Q: What does r²SCAN give for ZnAg₃Ba₃ (010) (space group Cmcm, no. 63)?
A: The E_vac − E_F is 2.0 eV.

Q: What does r²SCAN give for B2 CoSc (211)?
A: The E_vac − E_F is 3.5 eV.

Task: estimate the r²SCAN result for the (116) surface of Zr2Zn (space group I4/mmm).
Answer: E_vac − E_F 3.5 eV

Q: What does r²SCAN give for Bi₂PtZr₆ (10-10) (space group P-62m, no. 189)?
A: The E_vac − E_F is 3.9 eV.

Task: estimate the r²SCAN result for ZnNi₃Ce₂Si₄ (111) (space group P-4m2, no. 115).
Answer: E_vac − E_F 3.6 eV

Q: What does r2SCAN+rVV10 give for Pd₅Sr (11-21) (space group P6/mmm, no. 191)?
A: The E_vac − E_F is 4.3 eV.

Q: What does r2SCAN+rVV10 give for CuS₂Br₆ (001) (space group P-1, no. 2)?
A: The E_vac − E_F is 5.4 eV.

Task: estimate the r²SCAN result for Al₈Mo₃ (10-1) (space group C2/m, no. 12).
Answer: E_vac − E_F 4.0 eV